Simulation summary

reaction Ru(EtCp)2* → Ru(EtCp)* + (EtCp)* on Ru(0001) precovered with 7.5 NH per nm², surface cell area 1.59 nm² by rev-vdW-DF2 (remark: this method missed its lab check on clean surfaces' barriers; a lower path, on which other bonds change too, may exist; the path may rise further; only an estimate, as no saddle converged) -> activation energy from the adsorbed reactant 2.25 eV, transition-state level on the energy profile, with the gas-phase reactant as zero 1.17 eV